First-principles data

BN in P$\bar{6}$m2 (+3% uniaxial deformation along [1$\bar{1}$00], cell otherwise fixed) was studied in rev-vdW-DF2 (remark: doubtful), where its electron effective mass equals 0.77 m_e.

ScAgCr$_2$O$_8$ (scandium silver chromium oxide) in I$\bar{4}$m2 (under 8 GPa pressure) was studied in PBEsol, where its electron effective mass equals 1.22 m_e.

Within r2SCAN, SrSbVO$_5$ in P$\bar{1}$ (under biaxial strain of -2% in the (100) plane) (remark: doubtful) is found to have an electron effective mass of 2.53 m_e.

C$_8$H$_{10}$N$_2$O$_6$ in P1 (under 4.5 GPa pressure) was studied in r2SCAN+D3(BJ) (remark: doubtful), where its electron effective mass equals 3.39 m_e.

Within r2SCAN, Cu$_4$CdHgBr$_8$ (copper cadmium mercury bromide) in Amm2 is found to have an electron effective mass of 0.24 m_e.

Pb$_2$SnO$_4$ (lead tin oxide) in Pnma was studied in r2SCAN, where its electron effective mass equals 0.57 m_e.

Within PBEsol, InGa$_6$P$_7$ (indium gallium phosphide) in R3m (remark: doubtful) is found to have an electron effective mass of 0.19 m_e.

Hg3HfSe2Br6 in P21/c was studied in AM05, where its electron effective mass equals 0.47 m_e.

C$_4$H$_6$N$_2$S$_2$Sn in Pmmn (under 1 GPa pressure) was studied in rVV10, where its electron effective mass equals 0.71 m_e.

Cd$_2$Zn$_3$Se$_5$ (cadmium zinc selenide) in I$\bar{4}$m2 (under biaxial strain of +3.6% in the (001) plane, other dimensions fixed) was studied in r2SCAN, where its electron effective mass equals 0.10 m_e.

Within HSE06, TlIn$_4$I$_5$ (thallium indium iodide) in R$\bar{3}$m (remark: doubtful) is found to have an electron effective mass of 0.29 m_e.

K$_2$PdF$_3$Cl in Amm2 was studied in TASK (remark: doubtful), where its electron effective mass equals 2.41 m_e.

Within r2SCAN, ZnAg$_2$Mn$_2$O$_6$ (zinc silver manganese oxide) in R$\bar{3}$ is found to have an electron effective mass of 1.66 m_e.

Sn$_3$GeSi$_{10}$ in R3m was studied in r2SCAN (remark: doubtful: the gap is so narrow that the bands may be inverted), where its electron effective mass equals 0.31 m_e.

GeSiO$_3$ in P2/c was studied in HSE06, where its electron effective mass equals 1.41 m_e.

Within SCC-DFTB+LJ (tight binding), C30H18 in P21/c (at 4 GPa) (remark: doubtful) is found to have an electron effective mass of 3.82 m_e.